First-principles data

Formula; System; Functional; Remark; Stable charge with the Fermi level at the VBM of β-Ga₂O₃ [e]; Favored defect charge state with the Fermi level at EC of β-Ga₂O₃ [e]
single O vacancy in the near-interface region of an amorphous SiO₂/(010)-oriented β-Ga₂O₃ structure; site 3.7 Å inside β-Ga₂O₃, measured from interface 1, coordinated by 3 Ga; TASK; "one site in one model; shallow levels aren't counted"; 2; 0.00
O interstitial near the interface of a-Al₂O₃ and the (-201) face of β-phase Ga₂O₃; 4.2 Å into the β-Ga2O3 from interface 1, bonded to 2 O at charge +2, bonded to 3 Ga at charge -2; HSE06; "one site in one model; shallow levels aren't counted; its depth differs with its charge"; 2; -2